CaHF (F-43m); DFT-r2SCAN; 50th-percentile optical transition energy: 9.298 eV
Zr<sub>2</sub>HfS<sub>2</sub>Se<sub>4</sub> (P3m1, #156), +1.5% biaxial strain in the (0001) plane, other dimensions held; HSE06+BSE; 50th-percentile optical transition energy: 3.442 eV
SeO<sub>2</sub> (Pmc2<sub>1</sub>, #26), +1.5% biaxial strain in the (100) plane; rev-vdW-DF2 (remark: doubtful: it relaxed to a cell whose proportions differ from the given one's by over 8%); 50th-percentile optical transition energy: 6.246 eV; E(ε) − E(0): 0.483 meV/atom; direction-averaged in-plane stress σ<sub>ip</sub> (positive for tension): 0.718 GPa
NaHSe (P4mm, #99); r2SCAN+D3(BJ); 50th-percentile optical transition energy: 7.225 eV; total-energy difference E − E_P4/nmm: 62.02 meV/atom
MoO<sub>3</sub>-II, -1.5% biaxial strain in the (001) plane; r2SCAN+rVV10; 50th-percentile optical transition energy: 5.888 eV; E(ε) − E(0): 4.718 meV/atom; direction-averaged in-plane stress σ<sub>ip</sub> (positive for tension): -4.081 GPa
ZnIn<sub>2</sub>SnSb<sub>4</sub> (Fmm2, #42); HSEsol; 50th-percentile optical transition energy: 3.082 eV
AgGaSeSO<sub>8</sub> (C2/m, #12), C2/m order with 0% unlike pairs; DFT-r2SCAN; 50th-percentile optical transition energy: 10.55 eV; total energy with respect to the Cm-ordered phase: 1.164 meV/atom
SiH4 (C2/c), at 6 GPa; rev-vdW-DF2; 50th-percentile optical transition energy: 7.893 eV
CoPS (Pca2<sub>1</sub>, #29); DFT-r2SCAN; 50th-percentile optical transition energy: 3.470 eV
LiLuCl<sub>4</sub> (I4<sub>1</sub>/a, #88); DFT-r2SCAN; 50th-percentile optical transition energy: 9.618 eV
La7YO12 (Pm), at 12 GPa; DFT-PBEsol; 50th-percentile optical transition energy: 8.417 eV
Ag2ZnSnSTe3 (Cm, #8); mTASK; 50th-percentile optical transition energy: 4.384 eV